Computed values

Q: What does r2SCAN+rVV10//rev-vdW-DF2 give for the loss of one O atom from adsorbed MoOF4 to the Mo(110) surface, leaving MoF4* and O* (remark: this method puts whole depositions too far uphill)?
A: The reaction energy (each species adsorbed separately) is -0.98 eV.

Q: What does rev-vdW-DF2 give for the reaction Ru(cyclo[CH2CHCHCHCHCH])* → Ru* + cyclo[CH2CHCHCHCHCH]* on Ru(0001) (remark: this method puts whole depositions too far uphill)?
A: The reaction energy (each species adsorbed separately) is -0.49 eV.